DFT results

Compound	Space group	Functional	Wavenumber ν̃ of the most intense IR line [1/cm]	IR intensity of the most intense mode [km/mol]	ΣI_IR [km/mol]	Highest longitudinal-optic (LO) polar mode frequency [1/cm]	experimental value
Ag2PdCr2S6	C2/m	r2SCAN and HSE06	333	633	1587	395	-
MgGaAlTe4	I-4	r2SCAN+rVV10 and r2SCAN	317	503	1715	332	-
K3MoO(SH)S3	Pmn2_1	r2SCAN+rVV10 and r2SCAN	879	484	2081	2630	-
CdC2O4·3H2O	P-1	r2SCAN+rVV10 and r2SCAN	3253	3778	13029	3674	-
SrPdWO6	P312	r2SCAN meta-GGA	480	5272	8266	698	-
SrMn3(P2O7)2	P21/c	r2SCAN+U and HSE06	991	1328	14717	1230	-
AgScS2	P-3m1	r2SCAN meta-GGA	219	1859	2480	376	-
Ga3AsS3	Cm	r2SCAN meta-GGA	262	435	2132	419	-
Rb2TcF6	P-3m1	r2SCAN and HSE06	553	1059	1883	625	-
MnInMoF6	P-31c	r2SCAN+U and HSE06	420	794	2425	504	-
K4P2S6·4H2O	P21/c	r2SCAN meta-GGA	3491	4774	16482	3610	-
CsNH2SO3	P21/c	r2SCAN meta-GGA	1243	461	3747	3443	-
Ba5Au2O8	I4/mmm	r2SCAN meta-GGA	481	3786	8277	571	-
beta-CsCoO2	-	r2SCAN+U and HSE06	667	1476	3108	818	-
lithium fluorosulfonate	C2/m	r2SCAN+rVV10 and r2SCAN	1256	643	2634	1413	-
ScNbPt2Sn2	Pmn2_1	r2SCAN meta-GGA	210	196	1270	263	-
rock-salt lithium hydride	-	r2SCAN meta-GGA	606	3332	3332	1125	zone-centre LO phonon 1120 cm⁻¹ (natural Li, infrared reflectivity)
Ag2Nb4O11	Cc	r2SCAN meta-GGA	434	2367	32254	884	-
DyWO4Cl	C2/m	r2SCAN meta-GGA	787	1318	4844	1008	-
Cs2GeSe3	C2/m	r2SCAN+rVV10 and r2SCAN	258	236	673	330	-
Li4TeO5	P-1	r2SCAN meta-GGA	362	732	5760	797	-
LaBiSnO6	P-31c	r2SCAN meta-GGA	441	2565	6809	622	-
AgGa(SO4)2	C2/m	r2SCAN meta-GGA	1011	2489	8059	1294	-
Li(NH3)I	Cmc21	r2SCAN+rVV10 and r2SCAN	434	163	1407	3530	-
Ag2Cu2TiS4	I-42m	r2SCAN meta-GGA	426	895	1350	445	-
MgMnVF6	P42nm	r2SCAN+U and HSE06	435	758	2250	565	-
La3YSc4O12	Pm	r2SCAN meta-GGA	359	2230	22079	669	-
T2-MgAl2C2	P-3m1	r2SCAN meta-GGA	659	4034	6911	839	-
Y3AuO6	P-1	r2SCAN meta-GGA	331	1396	7765	686	-
Ba4ZrN4	P-1	r2SCAN meta-GGA	466	2416	10672	652	-
Mg2In2Se4S	P-3m1	r2SCAN+rVV10 and r2SCAN	209	1205	2845	323	-
dolomite-type SrSn(BO3)2	R-3	r2SCAN meta-GGA	1241	5572	8031	1392	-